formula & case & functional & remark & effective correlation energy U (negative for negative-U behavior), charge state 0 [eV] \\
\hline
Ga_Hf defect near the interface between amorphous HfO2 and the amorphous In3GaZn2O8 beneath it & distance to interface 1 = 5.8 Å, in a-HfO2, O coordination number 6 & HISS & one site in one model; involves a charge at which the stack's own anions bond to each other; the same calculation in HSE06 missed its lab check & -1.26 \\